- YTiPt (P-62m): HSE06 (remark: doubtful: it includes the strain energy of another functional's geometry) ΔE_f -0.90 eV/atom